Q: What does r2SCAN+rVV10 give for SnGeS₂ (Pmn2₁)?
A: The average QTAIM charge of Sn is 1.04 e, the average QTAIM charge of Ge is 0.83 e and the average QTAIM charge of S is -0.94 e.